Task: estimate the r2SCAN shifted to the HSE06 gap result for Co1 Li1 Si1 Ti1 (F-43m, cubic).
Answer: static index of refraction (electronic only) 4.13, high-frequency dielectric constant 17.1, RI at 589 nm 5.34, direct absorption onset at α = 1 μm⁻¹ 2.42 eV, calculated absorption onset energy minus bandgap 0.43 eV and direct absorption onset at α = 10 μm⁻¹ 2.47 eV